Simulation summary

## InGa2As3 (space group Imm2)
rev-vdW-DF2 results
remark: doubtful: the pseudopotential, basis or grid may have caused an error; without LO-TO splitting
highest zone-center phonon frequency: 254 cm⁻¹

## WN (space group #186)
DFT-PBEsol results
remark: without LO-TO splitting
highest zone-center phonon frequency: 731 cm⁻¹